First-principles data

Within rev-vdW-DF2, the hexagonal MoSi₂(101̄1) surface (Si-terminated) containing one Al-on-Mo point defect at a depth of 2.4 Å (remark: this method missed its lab check on pure metals) is found to have a substitution energy (Al taken from solid Al, Mo returned to solid Mo) of 2.37 eV and a segregation energy (from the like site 4.6 Å deep, negative if this site is favored) of -0.51 eV.
Within RPBE on rescaled rev-vdW-DF2 geometries, Hf_Mo in the outermost atomic layer of Mo(110) (remark: the same calculation in rev-vdW-DF2 missed its lab check on pure metals) is found to have a substitution energy (Hf taken from solid Hf, Mo returned to solid Mo) of -1.00 eV and a segregation energy (from the like site 4.4 Å deep, negative if this site is favored) of -0.57 eV.